Calculated properties

## θ-aluminium oxide, N-H pair (N(O)–H(i)), charge -1, spin 1/2, on the O site with 3 Al at a mean 1.83 Å, about Cs symmetry, nucleus: Al with 4 O at 1.78 to 1.84 Å, 2.18 Å from the atom with the most spin, mean of 2 alike
PBEsol on HSE06 geometries results
remark: this charge is never the stable one; the isotropic part lacks core polarization
isotropic ²⁷Al hyperfine coupling a: 226 MHz
axial ²⁷Al hyperfine coupling b (A∥ = a + 2b): 14.3 MHz

## aluminum nitride, Hf-on-Al substitution (Hf(Al)), charge -1, spin 1, about Cs symmetry, nucleus: Al with 4 N at 1.87 to 1.90 Å, 3.07 Å from the atom with the most spin
r2SCAN on HSE06 geometries results
remark: the ground state is unsure; the isotropic part lacks core polarization
isotropic ²⁷Al hyperfine coupling a: 16.1 MHz
axial ²⁷Al hyperfine coupling b (A∥ = a + 2b): -0.26 MHz

## sinoite (disilicon dinitride oxide), Al-Al pair (Al(Si)–Al(Si)), charge 0, spin 1, about C1 symmetry, nucleus: Al with 1 O at 1.70 Å and 3 N at 1.81 to 1.87 Å, part of the defect, 1.87 Å from the atom with the most spin
r2SCAN on HSE06 geometries results
remark: the isotropic part lacks core polarization
isotropic ²⁷Al hyperfine coupling a: -12.4 MHz
axial ²⁷Al hyperfine coupling b (A∥ = a + 2b): -0.24 MHz

## ordered Hf0.5Zr0.5O2 (space group #7), Al-N pair (Al(Hf)–N(O)), polar orthorhombic phase, Hf and Zr in alternate (001) planes, charge +1, spin 1/2, on the O site with 2 Hf and 1 Zr at a mean 2.11 Å, about C1 symmetry, nucleus: Al with 4 O at 1.81 to 2.00 Å and 1 N at 1.93 Å, part of the defect, 1.93 Å from the atom with the most spin
r2SCAN on HSE06 geometries results
remark: the isotropic part lacks core polarization
isotropic ²⁷Al hyperfine coupling a: -35.6 MHz
axial ²⁷Al hyperfine coupling b (A∥ = a + 2b): 0.65 MHz